| compound | case | functional | remark | result |
|---|---|---|---|---|
| M-phase (P21/c) ZrO2 (001) film with 6 layers of metal ions and vacuum on both sides | 2×1 cell, bare, doped with 1 Ca for Zr and 1 O vacancy per 54 Å² cell, dopants in the second cation layer | PBEsol on r2SCAN+rVV10 geometries | not checked against measurements; includes a move of the O vacancy to the surface | solution energy per Ca from rock-salt (B1) CaO, precipitating monoclinic ZrO2 0.327 eV per Ca; dopant-induced shift in the vacuum-level step ΔE_vac (dopant side minus far side) -1.07 eV |
| gaseous NiCl2(NCMe) | name: (acetonitrile)dichloronickel | G0W0@ωB97X-D3(BJ)//ωB97X-D3(BJ) | not checked against measurements | ionization energy of occupied level 19, counted from the highest, degenerate levels grouped 14.3 eV; ionization energy of occupied level 20, counted from the highest, degenerate levels grouped 14.4 eV; ionization energy of occupied level 21, counted from the highest, degenerate levels grouped 14.4 eV; ionization energy of occupied level 22, counted from the highest, degenerate levels grouped 14.7 eV; ionization energy of occupied level 23, counted from the highest, degenerate levels grouped 14.8 eV; ionization energy of occupied level 24, counted from the highest, degenerate levels grouped 16.7 eV |
| the aqueous cleavage of the Si-O bond of Si(OH)2F-OH by water | 3 further explicit waters, in pure water, associative path | ωB97M-V/C-PCM//B3LYP-D4 | this method missed its lab check; in ωB97M-V/SMD it lies below a neighboring minimum, so is no barrier from that side | free energy of the H-transfer transition state TS3 relative to the isolated reactants at 25 °C 46.6 kJ mol⁻¹ |
| monoclinic gallium(III) oxide | Cd incorporated on the Ga sublattice, octahedral Ga site, charge -1, no free-carrier scattering, 1e20 defects/cm³, averaged over directions | HSE06 (partly with r2SCAN force constants) + T-matrix and Boltzmann transport | the same calculation in r2SCAN missed its lab check on dopants that give free carriers; the defect's scattering is probably a little low; probably a little high, from the phonon mesh | relative reduction in κ_ph (300 K) 16 %; 300 K thermal resistivity rise due to defects 11 m K/kW |